{"formula": "sodium pentasulfide (Na2S5)", "sg": "Pnma", "case": "for T = 300 K", "xc": "r2SCAN", "third-order force as a percentage of the second-order force for classical thermal displacements": 24, "4ph percentage of the scattering rate of heat-carrying modes": 13, "percentage contribution of tunneling to thermal conductivity": 27}
{"formula": "GeSiO4", "sg": "I-4", "case": "at 300 K", "xc": "r2SCAN", "third-order force as a percentage of the second-order force for classical thermal displacements": 14, "4ph percentage of the scattering rate of heat-carrying modes": 39, "percentage contribution of tunneling to thermal conductivity": 2}